First-principles data

Within HSE06, CsLi2Cl3 [P-4m2] is found to have an a of 4.049 Å, a lattice constant c of 9.379 Å, a calculated density of 2.734 g/cm³, a mean nearest-neighbour (NN) spacing of 2.594 Å and an average distance d_avg from Cl to the 2 nearest atoms of 2.421 Å.
InSbO3 [R3m] was studied in MS-B86bl, where its V/N equals 16.4 Å³/atom.
Cd2Fe3Si [R-3m] (+2.4% biaxial strain in the (0001) plane) was studied in r2SCAN, where its density of states N(E) averaged over approximately EF ± 0.2 eV equals 0.468 states/eV per atom, its spin polarisation in the vicinity of the Fermi level equals -39.46 %, its largest local magnetic moment (spin contribution) equals 2.694 Bohr magnetons and its mean biaxial stress (tension positive) equals 4.905 GPa.
NiOZr3 [Cmcm] was studied in HSE06, where its V/N equals 15.9 Å³/atom.
Ag5Pd [Cmmm] was studied in MS-B86bl, where its density of states N(E) averaged over approximately EF ± 0.2 eV equals 0.266 states/eV per atom.
AlGaN2 [P4/nmm] (at 10 GPa) was studied in PBEsol, where its V/N equals 8.5 Å³/atom.
Within SCAN, CuNb4Sn [I422] (remark: doubtful: it includes the strain energy of another functional's geometry) is found to have an enthalpy of formation of 0.01 eV per atom.
Sc4N2O3 [C2/m] was studied in MACE-MPA-0 (machine-learned potential), where its enthalpy of formation equals -2.74 eV per atom.